DFT results

We ran HSE06 ΔSCF on r²SCAN+rVV10 geometries on a C atom (in C6H17N3Zr; bonded to 3 H and N; one of 5 alike) of the adsorbed product of the step O-Zr(NMe2)3* + H → O-Zr(NMe2)2(NMeCH2)* + H2 (earlier: Zr(NMe2)4 binds at O-H and loses NMe2 as HNMe2) on α-cristobalite SiO2 (101) with silanol number αOH = 4.9 nm⁻² (single silanols) (coverage 0.61 per nm²) (remark: not checked against measurements; the product may have lower forms) and found that its carbon 1s core-level binding-energy shift relative to gas-phase TDMAZ C bonded to 3 H and N, averaged over 8 atoms is -0.14 eV. When a C atom (bonded to 2 H and 2 C) of intact adsorbed butanal on bare W(110) (coverage 0.88 per nm²) is calculated with RPBE ΔSCF on r²SCAN+rVV10 geometries (remark: not checked against measurements), the core-level C 1s binding-energy shift (relative to C bonded to 2 H and 2 C in gaseous butanal, 1.52 and 1.52 Å from its heavy neighbours, after adding the adsorbate-free surface's work function) is -1.08 eV. When a C atom (in C2H5; bonded to 2 H and C, and to Ge of the surface) of reacted AlEt3 (split into C4H10Al (on Ge) and C2H5 (on Ge)) on clean Ge(100)-p(2×2) with buckled dimers (coverage 0.78 per nm²) is calculated with r²SCAN ΔSCF on r²SCAN+rVV10 geometries (remark: not checked against measurements; other products may be lower), the ΔEB(C 1s) with C bonded to 2 H, C and Al in gas-phase AlEt3 as zero is -0.72 eV, the initial-state effect on the C 1s BE shift, referenced to C with 2 H, C and Al neighbours in gas-phase triethylaluminium is 1.40 eV and the carbon 1s core-level shift, final-state component, relative to C bonded to 2 H, C and Al in gaseous triethylaluminum (TEAl) is -2.12 eV. When a C atom (bonded to 3 H and C) of intact adsorbed RuCpEt(CO)2 on bare Cu(111) (coverage 1.14 per nm²) is calculated with RPBE ΔSCF on r²SCAN+rVV10 geometries (remark: not checked against measurements), the core-level C 1s binding-energy shift (relative to C bonded to 3 H and C in gaseous RuCpEt(CO)2, after adding the adsorbate-free surface's work function) is -1.10 eV.